Computed values

compound  symmetry  method  G [GPa]  Young's modulus [GPa]
monoclinic Mo9NiSi6  Cm, no. 8  r2SCAN+rVV10  106  279
B2 ScZn  Pm-3m  r2SCAN meta-GGA  50  126
CaAl2Si2-type BaCd2As2  -  r2SCAN meta-GGA  30  75
orthorhombic SrSi2O5  Cmce, no. 64  r2SCAN meta-GGA  83  207
monoclinic Rb4P2Se9  C2/c, no. 15  r2SCAN+rVV10  8  21
Sc4Te4Se  I4/m  r2SCAN+rVV10  38  93
orthorhombic Rb2TeS  Pnma, no. 62  r2SCAN meta-GGA  10  24
rhombohedral Th2CN  R-3m, no. 166  r2SCAN meta-GGA  88  226
hexagonal Mg14ZnBi  P-6m2, no. 187  r2SCAN meta-GGA  18  48
monoclinic Mn3Ga2Al2  C2/m, no. 12  r2SCAN meta-GGA  71  172
orthorhombic Cd3Te2S  Imm2, no. 44  r2SCAN meta-GGA  15  41
rhombohedral Ba2SbBr  R-3m, no. 166  r2SCAN+rVV10  14  36
CoTe  P63/mmc  r2SCAN meta-GGA  45  114
tetragonal BaPdPtSb2  I4/mmm, no. 139  r2SCAN meta-GGA  34  90
rhombohedral Dy3Ni7Be2  R-3m, no. 166  r2SCAN meta-GGA  64  167
LaBiS3  P21/m  r2SCAN+rVV10  27  70
tetragonal Sc2PdCu2  I4/mmm, no. 139  r2SCAN meta-GGA  45  119
tetragonal CeCd(PO4)2  I-4m2, no. 119  r2SCAN+rVV10  47  127
cubic Rb2LiAlF6  Fm-3m, no. 225  r2SCAN meta-GGA  18  49
tetragonal TlLaTiO4  P4/nmm, no. 129  r2SCAN+rVV10  24  66
monoclinic Sc4Te5S  C2/m, no. 12  r2SCAN+rVV10  26  65
triclinic Cd2P2O7  P-1, no. 2  r2SCAN+rVV10  37  95
rhombohedral Cu5Ge  R32, no. 155  DFT (PBEsol)  47  129
tetragonal TiNi4P2  P42/mnm, no. 136  r2SCAN meta-GGA  78  209